r2SCAN+D4 run on SbF3 (antimony(III) fluoride) (#40) finished: density = 4.66 g/cm³, energy above competing phases = -80 meV/atom [measured: density 4.38 g/cm³]
r2SCAN+rVV10 run on Li7F (#166) finished: density = 0.83 g/cm³, energy above competing phases = 36 meV/atom, cohesive energy = 2.29 eV/atom, states at Fermi level = 0.32 per eV per atom
r2SCAN+rVV10 run on Bi3CsSe5 (#62) finished: density = 6.65 g/cm³, energy above competing phases = -3 meV/atom, cohesive energy = 3.11 eV/atom
r2SCAN run on Ni2CeNaP2 (#164) finished: density = 5.38 g/cm³, energy above competing phases = 68 meV/atom, cohesive energy = 4.39 eV/atom, states at Fermi level = 0.37 per eV per atom
r2SCAN run on Zn2YLi (#225) finished: density = 4.98 g/cm³, cohesive energy = 2.42 eV/atom, states at Fermi level = 0.454 per eV per atom
r2SCAN+rVV10 run on Ga2Si3O7 (#36) finished: density = 3.40 g/cm³, energy above competing phases = 147 meV/atom, cohesive energy = 5.81 eV/atom
r2SCAN run on ZrCd (P4/mmm) finished: density = 7.68 g/cm³, energy above competing phases = 59 meV/atom, cohesive energy = 3.47 eV/atom, states at Fermi level = 0.49 per eV per atom
optB88-vdW run on Ge4Te3I2 (Cm) finished: density = 5.52 g/cm³
r2SCAN+rVV10 run on KBrF4 (I4/mcm) finished: density = 3.18 g/cm³, energy above competing phases = -73 meV/atom, cohesive energy = 2.77 eV/atom
r2SCAN run on Ge2Se3Cl2 (#8) finished: density = 3.61 g/cm³, energy above competing phases = 19 meV/atom, cohesive energy = 3.14 eV/atom
r2SCAN+rVV10 run on Mo3VLiO12 (#1) finished: density = 4.53 g/cm³, energy above competing phases = 27 meV/atom, cohesive energy = 5.66 eV/atom
r2SCAN run on Nb2Hf3Si3 (#193) finished: density = 9.59 g/cm³, cohesive energy = 6.56 eV/atom, states at Fermi level = 0.539 per eV per atom
r2SCAN+rVV10 run on Ag2Cd5In4Se12 (P21) finished: density = 5.60 g/cm³, energy above competing phases = 34 meV/atom, cohesive energy = 3.04 eV/atom
r2SCAN+rVV10 run on Cd2HgBr6 (#12) finished: density = 5.75 g/cm³, energy above competing phases = 8 meV/atom, cohesive energy = 2.24 eV/atom
r2SCAN+rVV10 run on In3ICl2 (#12) finished: density = 4.83 g/cm³, cohesive energy = 2.84 eV/atom
r2SCAN+rVV10 run on TaInOCl4 (#5) finished: density = 4.58 g/cm³, cohesive energy = 4.52 eV/atom